PET-OMat-S (machine-learned potential) gives substitutional Sc on the Y site (Sc_{Y}) in Ru5Zr4Y in P4/mmm, no. 123 (substitution level 1/4) a substitution energy E_sub of -0.45 eV. BLYP gives substitutional S on the O site (S_{O}) (site 1 of 3) in WCaSr2O6 in P2_1/c, no. 14 (substitution level 1/24) (remark: doubtful: it includes the strain energy of another functional's geometry) a substitution energy E_sub of 3.76 eV. r2SCAN meta-GGA predicts that substitutional Cu on the Ge site (Cu_{Ge}) in spinel Ni2GeO4 (substitution level 1/8) (remark: doubtful) has a substitution energy E_sub of 4.21 eV. WC gives substitutional Ni on the Nb site (Ni_{Nb}) (3-fold site) in hexagonal perovskite Nb4Ba5O15 (substitution level 1/4) (remark: doubtful: it includes the strain energy of another functional's geometry) a substitution energy E_sub of 9.78 eV. r2SCAN meta-GGA gives Ge substituting for Pb (6-fold site) in Pd3Pb2Se2 in R-3m (1 in 8) a substitution energy E_sub of 1.00 eV. HSE06 hybrid DFT predicts that substitutional Cl on the S site (Cl_{S}) (site 5 of 6) in Zn2CdMg3S6 in R3m, no. 160 (substitution level 1/18) (remark: doubtful: it includes the strain energy of another functional's geometry) has a substitution energy E_sub of 1.41 eV. HSE06 hybrid DFT gives substitutional Hf on the Mo site (Hf_{Mo}) in CuMoNb2 in P4/mmm, no. 123 (substitution level 1/8) a substitution energy E_sub of 1.13 eV. DFT (PBEsol) gives substitutional Au on the Mo site (Au_{Mo}) in WC-type MoC (substitution level 1/18) a substitution energy E_sub of 5.00 eV. r2SCAN meta-GGA predicts that substitutional Cu on the Be site (Cu_{Be}) in Zn2Be2STe3 in P-4m2, no. 115 (substitution level 1/8) has a substitution energy E_sub of 1.03 eV. SevenNet-0 (machine-learned potential) gives substitutional Bi on the Ge site (Bi_{Ge}) in Ti3Ge in I4/mmm, no. 139 (substitution level 1/9) a substitution energy E_sub of 1.17 eV. DFT (PBEsol) gives Se substituting for O in Li2CuO2 in C2/m (1 in 12) a substitution energy E_sub of 3.38 eV. DFT (PBEsol) gives C substituting for N in HfTiN2 in R-3m (1 in 14) a substitution energy E_sub of 1.61 eV. r2SCAN meta-GGA gives substitutional Cd on the Ag site (Cd_{Ag}) (2-fold site) in AgSbS2 in P-1, no. 2 (substitution level 1/8) a substitution energy E_sub of 0.39 eV. r2SCAN meta-GGA predicts that As substituting for S (next to 1 Cu, 1 Hf and 2 Sc) in ScCuHfS4 in Imma (1 in 16) has a substitution energy E_sub of 2.80 eV. PET-MAD-S 1.6 (machine-learned potential) gives substitutional Bi on the Sn site (Bi_{Sn}) in SnGeSi3 in R-3m, no. 166 (substitution level 1/6) a substitution energy E_sub of 0.93 eV. r2SCAN meta-GGA gives substitutional Ag on the Pd site (Ag_{Pd}) in PdBe12 in I4/mmm, no. 139 (substitution level 1/4) a substitution energy E_sub of 2.37 eV. AM05 predicts that substitutional Ag on the Ir site (Ag_{Ir}) (site 2 of 3) in PtIr5W2 in Amm2, no. 38 (substitution level 1/20) (remark: doubtful: it includes the strain energy of another functional's geometry) has a substitution energy E_sub of 1.90 eV. mBEEF predicts that Bi substituting for Cr in Fr2CrSe2 in Ibam (1 in 6) (remark: doubtful: it includes the strain energy of another functional's geometry) has a substitution energy E_sub of 1.26 eV. PET-OMat-S (machine-learned potential) predicts that substitutional As on the Si site (As_{Si}) (site 3 of 5) in Ni3CoVSi7 in Amm2, no. 38 (substitution level 1/14) has a substitution energy E_sub of 0.75 eV. HSE06+D3(BJ) predicts that substitutional Cd on the Bi site (Cd_{Bi}) (site 3 of 4) in Bi4Sb2S2Te7 in P1, no. 1 (substitution level 1/8) (remark: doubtful: it includes the strain energy of another functional's geometry) has a substitution energy E_sub of 0.13 eV. PET-OMat-S+D3(BJ) (machine-learned potential) predicts that substitutional P on the Se site (P_{Se}) in Al2TeSe4 in I4/m, no. 87 (substitution level 1/16) has a substitution energy E_sub of 1.27 eV. optPBE-vdW gives substitutional Si on the Al site (Si_{Al}) in Al2GaHf in I4/mmm, no. 139 (substitution level 1/18) (remark: doubtful: it includes the strain energy of another functional's geometry) a substitution energy E_sub of 0.06 eV. r2SCAN+rVV10 predicts that substitutional N on the O site (N_{O}) (site 2 of 3) in Hf2CaBaO6 in Imm2, no. 44 (substitution level 1/18) has a substitution energy E_sub of 5.52 eV. HSE06 hybrid DFT predicts that substitutional Cu on the Sn site (Cu_{Sn}) in SnGe5SeTe5 in P1, no. 1 (substitution level 1/4) (remark: doubtful: it includes the strain energy of another functional's geometry) has a substitution energy E_sub of 0.47 eV.